Calculated properties

crystal & case & theory & remark & result \\
\hline
amorphous Ga-Zn oxide (Ga:Zn = 2:1) & O atom (bonded to 2 Ga and 1 Zn; to 2 Ga without the defect; 3.81 Å from the defect) at an O vacancy holding two H (charge 0; as two H on metals; the missing O was bonded to 2 Ga and 1 Zn; nearest metals Ga at 1.7 Å, Zn at 1.8 Å, Ga at 2.1 Å, Ga at 3.0 Å and Ga at 3.3 Å) & HSE06 on r2SCAN geometries & such values missed their lab check; a learned potential made the glass & NQCC C_Q for ¹⁷O -5.49 MHz \\
amorphous In2O3 & O atom (bonded to 3 In; 3.40 Å from the defect) at an O vacancy with one H 3.3 Å away (charge -1; as H on metal; the missing O was bonded to 3 In; the metals nearest to the vacant site are In at 1.4 Å, In at 1.9 Å, In at 2.3 Å, In at 3.1 Å and In at 3.8 Å) & HSE06 on r2SCAN geometries & such values missed their lab check; a learned potential made the glass; metals trap two of the electrons, and in HSE06 such forms are almost never as stable as charge +1 & NQCC C_Q for ¹⁷O 5.82 MHz \\
amorphous InGaZnO_x (In/Ga/Zn molar ratio 1/1/2) & O atom (bonded to 1 In, 1 Ga and 1 Zn at 1.80 to 2.25 Å), sample 7, generated by quenching, no defect introduced & LAK on r2SCAN geometries & such values missed their lab check; a learned potential made the glass & NQCC C_Q for ¹⁷O 4.42 MHz \\
amorphous In-Ga-Zn oxide (In:Ga:Zn = 1:3:2) & O atom (bonded to 1 In and 2 Ga; 3.79 Å from the defect) at an O vacancy (charge +2; the missing O was bonded to 2 Ga and 1 Zn; nearest metals Ga at 1.9 Å, Zn at 2.6 Å, Ga at 2.6 Å, Ga at 3.3 Å and Zn at 3.4 Å) & HSE06 on r2SCAN geometries & such values missed their lab check; a learned potential made the glass & NQCC C_Q for ¹⁷O 4.62 MHz \\
low-density a-InGaZnO4 model with ρ = 4.75 g·cm⁻³ & O atom (bonded to 2 In, 1 Ga and 1 Zn; 2.43 Å from the defect) at an O vacancy (charge +2; the missing O was bonded to 1 In, 1 Ga and 2 Zn; nearest metals Zn at 1.9 Å, Ga at 2.2 Å, In at 2.6 Å, Zn at 2.7 Å and Zn at 3.0 Å) & r²SCAN & such values missed their lab check; a learned potential made the glass; includes a lasting rearrangement of the glass & NQCC C_Q for ¹⁷O -1.03 MHz; EFG asymmetry parameter η 0.63 \\
amorphous Ga2O3 & O atom (bonded to 3 Ga; 2.91 Å from the defect) at an O vacancy (charge +2; the missing O was bonded to 3 Ga; nearest metals Ga at 1.8 Å, Ga at 2.1 Å, Ga at 2.4 Å, Ga at 2.8 Å and Ga at 3.3 Å) & HSE06 on r2SCAN geometries & such values missed their lab check; a learned potential made the glass; the structure isn't a minimum in HSE06; includes a lasting rearrangement of the glass & NQCC C_Q for ¹⁷O 5.49 MHz \\
amorphous In-Ga oxide (In:Ga = 1:5) & O atom (bonded to 1 In and 2 Ga at 1.81 to 2.44 Å), defect-free, quenched sample 5 & LAK on r2SCAN geometries & such values missed their lab check; a learned potential made the glass & NQCC C_Q for ¹⁷O 6.40 MHz \\
amorphous gallium zinc oxide with an atomic Ga:Zn ratio of 1:1 & O atom (bonded to 2 Ga and 1 Zn; 3.13 Å from the defect) at interstitial H (charge -1; as a hydroxyl; nearest metals Ga at 2.5 Å, Zn at 2.6 Å, Zn at 2.8 Å, Zn at 2.8 Å and Ga at 3.1 Å) & r²SCAN & such values missed their lab check; a learned potential made the glass; metals trap two of the electrons; includes a lasting rearrangement of the glass & NQCC C_Q for ¹⁷O 5.26 MHz; EFG asymmetry parameter η 0.59 \\
amorphous gallium zinc oxide with an atomic Ga:Zn ratio of 1:5 & O atom (bonded to 4 Zn; 3.57 Å from the defect) at interstitial H (charge +1; as a hydroxyl; nearest metals Zn at 2.4 Å, Zn at 2.5 Å, Zn at 2.6 Å, Zn at 2.6 Å and Ga at 2.8 Å) & r²SCAN & such values missed their lab check; a learned potential made the glass & NQCC C_Q for ¹⁷O -2.36 MHz; EFG asymmetry parameter η 0.27 \\
amorphous gallium zinc oxide with an atomic Ga:Zn ratio of 1:2 & O atom (bonded to 5 Zn at 1.96 to 2.26 Å), sample 5, generated by quenching, no defect introduced & r2SCAN with semicore states & such values missed their lab check; a learned potential made the glass & NQCC C_Q for ¹⁷O -1.46 MHz \\
amorphous indium zinc oxide with an atomic In:Zn ratio of 2:1 & O atom (bonded to 2 In and 2 Zn; 2.93 Å from the defect) at interstitial H (charge +1; as a hydroxyl; nearest metals Zn at 2.4 Å, Zn at 2.5 Å, Zn at 2.5 Å, In at 2.8 Å and Zn at 2.9 Å) & HSE06 on r2SCAN geometries & such values missed their lab check; a learned potential made the glass; the sign means little, as η is near 1 & NQCC C_Q for ¹⁷O -2.40 MHz \\
amorphous In-Ga-Zn oxide (In:Ga:Zn = 1:4:1) & O atom (bonded to 2 Ga and 1 Zn at 1.84 to 2.04 Å), defect-free, quenched sample 6 & LAK on r2SCAN geometries & such values missed their lab check; a learned potential made the glass & NQCC C_Q for ¹⁷O 4.00 MHz \\
amorphous Ga-Zn oxide (Ga:Zn = 5:1) & O atom (of a hydroxyl; neighbours Ga at 2.06 Å (which has 6 O), Zn at 2.07 Å (4 O), Ga at 2.25 Å (5 O); H at 0.971 Å; 0.97 Å from the defect) at interstitial H (charge +1; as a hydroxyl; nearest metals Ga at 2.3 Å, Zn at 2.3 Å, Ga at 2.6 Å, Ga at 2.7 Å and Ga at 2.8 Å) & r²SCAN & such values missed their lab check; a learned potential made the glass; includes a lasting rearrangement of the glass & NQCC C_Q for ¹⁷O -6.34 MHz; EFG asymmetry parameter η 0.48 \\
amorphous InGaZnO_x (In/Ga/Zn molar ratio 1/3/6) & O atom (bonded to 1 Ga and 2 Zn; 2.47 Å from the defect) at interstitial H (charge -1; as H on metal; nearest metals In at 1.8 Å, Zn at 1.9 Å, Zn at 2.5 Å, Zn at 3.0 Å and Zn at 3.0 Å) & LAK on r2SCAN geometries & such values missed their lab check; a learned potential made the glass; usually not the lowest form at this charge & NQCC C_Q for ¹⁷O 5.35 MHz \\
amorphous In-Ga-Zn oxide (In:Ga:Zn = 3:1:1) & O atom (bonded to 3 In; 3.56 Å from the defect) at an O vacancy holding one H (charge -1; as H on metal; the missing O was bonded to 3 In and 1 Ga; nearest metals Ga at 1.6 Å, In at 1.8 Å, In at 2.3 Å, In at 2.7 Å and In at 3.4 Å) & HSE06 on r2SCAN geometries & such values missed their lab check; a learned potential made the glass; metals trap two of the electrons, and in HSE06 such forms are almost never as stable as charge +1 & NQCC C_Q for ¹⁷O 5.02 MHz \\
amorphous indium zinc oxide with an atomic In:Zn ratio of 5:1 & O atom (bonded to 4 In and 1 Zn at 2.05 to 2.37 Å), sample 4, generated by quenching, no defect introduced & r2SCAN with semicore states & such values missed their lab check; a learned potential made the glass; the sign means little, as η is near 1 & NQCC C_Q for ¹⁷O -1.76 MHz \\
amorphous InGaZnO_x (In/Ga/Zn molar ratio 1/2/1) & O atom (bonded to 2 In and 1 Ga; 3.37 Å from the defect) at an O vacancy with one H 3.9 Å away (charge -1; as H on metal; the missing O was bonded to 2 Ga and 1 Zn; the metals nearest to the vacant site are Ga at 1.3 Å, Ga at 2.1 Å, In at 2.1 Å, Ga at 3.3 Å and Ga at 3.4 Å) & LAK on r2SCAN geometries & such values missed their lab check; a learned potential made the glass; metals trap two of the electrons, and in HSE06 such forms are almost never as stable as charge +1 & NQCC C_Q for ¹⁷O 4.66 MHz \\
amorphous InGaZnO_x (In/Ga/Zn molar ratio 2/3/1) & O atom (neighbours Ga at 1.89 Å (which has 4 O), Zn at 1.93 Å (3 O), In at 2.24 Å (5 O), In at 2.32 Å (5 O); 3.08 Å from the defect) at an O vacancy with one H 6.0 Å away (charge -1; as H on metal; the missing O was bonded to 1 In and 2 Ga; the metals nearest to the vacant site are In at 2.0 Å, Zn at 2.3 Å, Ga at 2.5 Å, Ga at 3.0 Å and In at 3.1 Å) & r²SCAN & such values missed their lab check; a learned potential made the glass; it may ionize in a larger cell; metals trap two of the electrons, and in HSE06 such forms are almost never as stable as charge +1; the sign means little, as η is near 1 & NQCC C_Q for ¹⁷O 2.70 MHz; EFG asymmetry parameter η 0.94 \\
amorphous InGaZnO_x (In/Ga/Zn molar ratio 2/1/3) & O atom (bonded to 1 In and 2 Zn at 1.89 to 2.07 Å), sample 5, generated by quenching, no defect introduced & LAK on r2SCAN geometries & such values missed their lab check; a learned potential made the glass & NQCC C_Q for ¹⁷O 3.72 MHz \\
amorphous In-Zn oxide (In:Zn = 1:2) & O atom (bonded to 2 In and 2 Zn; to 1 In and 3 Zn without the defect; 1.95 Å from the defect) at an O vacancy holding one H (charge -1; as H on metal; the missing O was bonded to 3 In and 2 Zn; nearest metals In at 1.8 Å, Zn at 2.1 Å, In at 2.3 Å, In at 2.8 Å and Zn at 2.9 Å) & LAK on r2SCAN geometries & such values missed their lab check; a learned potential made the glass; it may ionize in a larger cell; metals trap two of the electrons, and in HSE06 such forms are almost never as stable as charge +1 & NQCC C_Q for ¹⁷O 0.91 MHz \\
amorphous In-Ga oxide (In:Ga = 1:2) & O atom (bonded to 3 Ga; to 1 In and 3 Ga without the defect; 3.83 Å from the defect) at interstitial H (charge -1; as a hydroxyl; nearest metals Ga at 2.5 Å, In at 2.7 Å, Ga at 3.1 Å, In at 3.2 Å and Ga at 3.2 Å) & LAK on r2SCAN geometries & such values missed their lab check; a learned potential made the glass; the structure isn't a minimum in HSE06; metals trap two of the electrons, and in HSE06 such forms are almost never as stable as charge +1; includes a lasting rearrangement of the glass & NQCC C_Q for ¹⁷O 3.47 MHz \\
amorphous indium zinc oxide with an atomic In:Zn ratio of 1:1 & O atom (bonded to 3 In; 3.71 Å from the defect) at interstitial H (charge -1; as a hydroxyl; nearest metals Zn at 2.6 Å, Zn at 2.6 Å, In at 2.7 Å, In at 2.7 Å and Zn at 3.0 Å) & r²SCAN & such values missed their lab check; a learned potential made the glass; it may ionize in a larger cell; metals trap two of the electrons, and in HSE06 such forms are almost never as stable as charge +1; includes a lasting rearrangement of the glass & NQCC C_Q for ¹⁷O 4.70 MHz; EFG asymmetry parameter η 0.61 \\
amorphous InGaZnO_x (In/Ga/Zn molar ratio 2/1/2) & O atom (bonded to 1 In, 1 Ga and 1 Zn; 3.96 Å from the defect) at interstitial H (charge +1; as a hydroxyl; nearest metals Zn at 2.4 Å, Zn at 2.5 Å, Zn at 2.5 Å, In at 2.6 Å and In at 3.0 Å) & r²SCAN & such values missed their lab check; a learned potential made the glass; includes a lasting rearrangement of the glass & NQCC C_Q for ¹⁷O 4.90 MHz; EFG asymmetry parameter η 0.64 \\
amorphous InGaZnO_x (In/Ga/Zn molar ratio 1/1/4) & O atom (bonded to 4 Zn at 1.94 to 1.99 Å), sample 6, generated by quenching, no defect introduced & r2SCAN with semicore states & such values missed their lab check; a learned potential made the glass; the sign means little, as η is near 1 & NQCC C_Q for ¹⁷O -2.01 MHz \\
amorphous indium zinc oxide with an atomic In:Zn ratio of 1:5 & O atom (neighbours Zn at 1.97 Å (which has 4 O), Zn at 2.01 Å (4 O), Zn at 2.02 Å (3 O), Zn at 2.06 Å (5 O); 2.65 Å from the defect) at an O vacancy holding one H (charge -1; as H on metal; the missing O was bonded to 1 In and 3 Zn; nearest metals Zn at 1.8 Å, Zn at 2.0 Å, Zn at 2.2 Å, In at 2.7 Å and Zn at 3.0 Å) & HSE06 on r2SCAN geometries & such values missed their lab check; a learned potential made the glass; it may ionize in a larger cell; metals trap two of the electrons, and in HSE06 such forms are almost never as stable as charge +1; includes a lasting rearrangement of the glass & NQCC C_Q for ¹⁷O -2.13 MHz; EFG asymmetry parameter η 0.86 \\
amorphous indium gallium oxide with an atomic In:Ga ratio of 1:1 & O atom (bonded to 2 In and 1 Ga; 2.96 Å from the defect) (the lower in coupling of 2 such) at interstitial H (charge -1; as H on metal; nearest metals In at 1.8 Å, In at 2.0 Å, Ga at 3.1 Å, Ga at 3.5 Å and Ga at 3.7 Å) & LAK on r2SCAN geometries & such values missed their lab check; a learned potential made the glass; usually not the lowest form at this charge; the sign means little, as η is near 1 & NQCC C_Q for ¹⁷O -2.68 MHz \\
amorphous In-Ga oxide (In:Ga = 2:1) & O atom (neighbours In at 2.14 Å (which has 6 O), In at 2.16 Å (5 O), In at 2.17 Å (6 O), In at 2.27 Å (5 O); 2.53 Å from the defect) at an O vacancy holding two H (charge 0; as two H on metals; the missing O was bonded to 1 In and 2 Ga; nearest metals Ga at 2.0 Å, Ga at 2.1 Å, In at 2.4 Å, In at 2.9 Å and Ga at 3.6 Å) & LAK on r2SCAN geometries & such values missed their lab check; a learned potential made the glass & NQCC C_Q for ¹⁷O 2.31 MHz; EFG asymmetry parameter η 0.50 \\
amorphous InGaZnO_x (In/Ga/Zn molar ratio 10/1/1) & O atom (bonded to 3 In; 3.05 Å from the defect) at an O vacancy (charge 0; the missing O was bonded to 3 In and 1 Ga; nearest metals Ga at 1.7 Å, In at 1.9 Å, In at 2.4 Å, In at 2.9 Å and In at 3.5 Å) & LAK on r2SCAN geometries & such values missed their lab check; a learned potential made the glass & NQCC C_Q for ¹⁷O 3.80 MHz \\
amorphous InGaZnO_x (In/Ga/Zn molar ratio 3/2/1) & O atom (bonded to 2 In and 2 Zn; 3.81 Å from the defect) at an O vacancy (charge +2; the missing O was bonded to 2 In, 1 Ga and 1 Zn; nearest metals In at 2.4 Å, In at 2.5 Å, Ga at 2.6 Å, Zn at 2.9 Å and Zn at 3.0 Å) & LAK on r2SCAN geometries & such values missed their lab check; a learned potential made the glass & NQCC C_Q for ¹⁷O 2.19 MHz \\
amorphous InGaZnO_x (In/Ga/Zn molar ratio 4/2/3) & O atom (bonded to 4 In; 2.61 Å from the defect) at an O vacancy holding one H (charge -1; as H on metal; the missing O was bonded to 2 In and 1 Ga; nearest metals In at 1.8 Å, In at 1.8 Å, Ga at 2.1 Å, In at 3.1 Å and Ga at 3.2 Å) & r²SCAN & such values missed their lab check; a learned potential made the glass; it may ionize in a larger cell; metals trap two of the electrons, and in HSE06 such forms are almost never as stable as charge +1 & NQCC C_Q for ¹⁷O 1.93 MHz; EFG asymmetry parameter η 0.48 \\